Calculated properties

bare α-Al2O3(0001), surface Al atom (bonded to 3 O, and to Co of the adsorbate; 0.4 Å above the adsorbate-free surface's top heavy atom) beside the adsorbed product of the step CCTBA → CO* + C11H10Co2O5* (CCTBA dissociates at its Co-C bond), coverage 0.73 per nm²
functional: PBEsol ΔSCF on r²SCAN+rVV10 geometries
remark: its lab check passed, but had no case like this; its calibration, in a metal, may not carry over; the product may have lower forms
Al 2p3/2 core ionization energy (relative to the vacuum level of the surface with no adsorbate, calibrated using one experimental peak): 78.10 eV

bare Al(111), surface Al atom (bonded to 7 Al, and to N of the adsorbate; 0.3 Å above the adsorbate-free surface's top heavy atom) beside intact adsorbed N2H4, coverage 0.91 per nm²
functional: r²SCAN ΔSCF on r²SCAN+rVV10 geometries
remark: its lab check passed, but had no case like this
EB(Al 2p3/2) (EF = 0, calibrated to one experimental line): 73.04 eV
Al 2p3/2 core-level shift with respect to the substrate line: 0.39 eV
initial-state term of ΔEB(Al 2p3/2) relative to the substrate line: 0.36 eV
final-state (screening) contribution to the Al 2p3/2 binding energy shift from the substrate line: 0.03 eV